DFT results

| Compound | Space group | Case | Functional | Result |
|---|---|---|---|---|
| HfTiSi2S8 | I-4m2 | -1.5% uniaxial strain along [100] | DFT (r2SCAN) | volume 20.0 Å³ per atom |
| AlCo2Ni | P4/mmm | - | DFT (r2SCAN) | density of states within about 0.4 eV of the Fermi level 0.701 states/eV per atom; spin polarisation near the Fermi level -61.02 %; largest spin moment on one atom 1.680 μB |